HISS + transition-state theory with a kT/h prefactor run on O vacancy near the interface of SiO2 on the (0001) and (000-1) faces of 4H-SiC, 3.1 Å into the amorphous SiO2 from interface 1, the Si face, (0001), of 4H-SiC against SiO2, total charge 0, reaction: Si-Si + HF → Si-F + H-Si (remark: one path at one site in one model; not checked against measurements) finished: lg(kf/s⁻¹), ZPE-corrected, at 125 °C = 4.8, lg(kf/s⁻¹), ZPE-corrected, at 400 °C = 8.3, log10 of the reverse-reaction rate per second with zero-point vibrational energy correction, 125 °C = -19.7, log10 of the reverse-reaction rate per second with zero-point vibrational energy correction, 400 °C = -6.1
RPBE + transition-state theory with a kT/h prefactor run on a Si dangling bond (backed by two Si and one O) near the interface of SiO2 on Si(001) (model 3), 0.7 Å into the Si from interface 2, total charge 0, reaction: Si-H + H′2 → Si-H′ + HH′ (remark: one path at one site in one model; the same calculation in HSE06 missed its lab check) finished: lg(kf/s⁻¹), ZPE-corrected, at 125 °C = -3.0, lg(kf/s⁻¹), ZPE-corrected, at 400 °C = 3.7
r²SCAN + transition-state theory with a kT/h prefactor run on normal Si-Si bond near the interface between SiO2 and Si0.75Ge0.25(001) strained to the Si lattice constant, 1.5 Å into the Si0.75Ge0.25 from interface 1, total charge +1, reaction: Si-H-Si → Si-Si + H on a nearby anion (remark: one path at one site in one model; not checked against measurements) finished: lg(kf/s⁻¹), ZPE-corrected, at 125 °C = -9.6, lg(kf/s⁻¹), ZPE-corrected, at 400 °C = -0.2, log10 of the reverse-reaction rate per second with zero-point vibrational energy correction, 125 °C = -4.2, log10 of the reverse-reaction rate per second with zero-point vibrational energy correction, 400 °C = 3.0
HSE06 + transition-state theory with a kT/h prefactor run on intact Si–O bond near the interface between HfO2 and Si(001), 0.4 Å into the Si from interface 1, the upper (001) face of Si against HfO2, total charge 0, reaction: Si-O + H2 → Si-H + H-O (remark: one path at one site in one model; not checked against measurements) finished: lg(kf/s⁻¹), ZPE-corrected, at 125 °C = -14.4, lg(kf/s⁻¹), ZPE-corrected, at 400 °C = -3.0